{"formula": "HfMoN", "sg": "P4/nmm, #129", "case": "(1 0 1) face, 8.8 Å film", "xc": "DFT (LDA)", "average DOS within approximately ±0.2 eV of the Fermi level [states/eV per atom]": 0.669}
{"formula": "CaPd2Sn", "sg": "P6_3/mmc, #194", "case": "neutral Pd vacancy (VPd), 32-atom cell, from the pure elements", "xc": "DFT-HSE06", "remark": "doubtful: it includes the strain energy of another functional's geometry", "formation enthalpy [eV]": 1.38}
{"formula": "TaCo2Ni", "sg": "I-4m2, #119", "xc": "SevenNet-0 (machine-learned potential)", "remark": "without LO-TO splitting", "highest Γ-point phonon frequency [cm^-1]": 233}
{"formula": "MgGa3", "sg": "Pm-3m, #221", "case": "(1 1 1) face, 7.2 Å film", "xc": "WC", "remark": "doubtful: the k-mesh, or the interpolation on it, may be too coarse", "average DOS within approximately ±0.2 eV of the Fermi level [states/eV per atom]": 0.490}
{"formula": "CsRbPdSe2", "sg": "Imm2, #44", "case": "(1 0 0) face, 15.3 Å film", "xc": "DFT-r2SCAN", "valence band maximum below the vacuum level [eV]": 2.51}
{"formula": "Ti2Nb2C3N", "sg": "R-3m, #166", "xc": "DFT-PBEsol", "volume per atom [Å³/atom]": 10.3}
{"formula": "skutterudite RhP3", "case": "Ag atom occupying a Rh lattice site (AgRh), 1 in 8", "xc": "PET-OMat-S (machine-learned potential)", "ΔE_sub [eV]": 3.48}
{"formula": "RhAl6Ge2", "sg": "P31m, #157", "case": "neutral Al vacancy (VAl) (11-fold site), 54-atom cell", "xc": "HISS", "average DOS within approximately ±0.4 eV of the Fermi level [states/eV per atom]": 0.175}
{"formula": "SrSc4Ni5", "sg": "P4/mmm, #123", "case": "(1 1 0) face, 4.5 Å film", "xc": "DFT-r2SCAN", "work function Φ [eV]": 2.86}
{"formula": "H6CdI2C2N2O2", "sg": "P-1", "case": "Ge substituting for C, 1 in 4", "xc": "r2SCAN+D3(BJ)", "calculated maximum bandgap in the neighbourhood of the Fermi energy [eV]": 3.626, "calculated energy of the lowest unoccupied state relative to the highest occupied state [eV]": 3.626}
{"formula": "ScAuAg", "sg": "P4/nmm, #129", "xc": "DFT-PBEsol", "average DOS within approximately ±0.2 eV of the Fermi level [states/eV per atom]": 0.334, "Voigt–Reuss–Hill shear modulus [GPa]": 48.93, "E_Hill [GPa]": 128.9, "elastic constant C11 [GPa]": 146.4, "elastic constant C12 [GPa]": 111.8, "elastic constant C13 [GPa]": 82.68}
{"formula": "PdTl2Cl6", "sg": "Fm-3m, #225", "xc": "DFT-r2SCAN", "direction-averaged hole mass mh (harmonic mean) [m_e]": 1.997}